formula, symmetry, method, remark, magnetization M [μ_B/atom]
La3W2N6, I4/mmm, r2SCAN meta-GGA, -, 0.00
InScF6, "P2/c, No. 13", r2SCAN+rVV10, -, 0.00
Ir3BaB2, "P6/mmm, No. 191", r2SCAN meta-GGA, -, 0.00
AlZrSi, "I41/amd, No. 141", r2SCAN meta-GGA, -, 0.00
Fe2LuSi2, "I4/mmm, No. 139", r2SCAN meta-GGA, -, 0.99
ThAl2As2Te2, P-3m1, HSE06+D3, -, 0.00
rhombohedral LaGaO3, R-3c, HSE06 hybrid DFT, -, 0.00
LaSeF, P63/mmc, r2SCAN meta-GGA, -, 0.00
ordered Ba0.5Sr0.5Al3, "Pmma, No. 51", r2SCAN meta-GGA, -, 0.00
Cd2Pd11Sr2Ba2, "R-3m, No. 166", r2SCAN meta-GGA, -, 0.00
ZrTh2KAs4, "R-3m, No. 166", r2SCAN meta-GGA, -, 0.00
PrNiH2, Cmcm, r2SCAN meta-GGA, 4f moments left out; the magnetic order is undecided, 0.00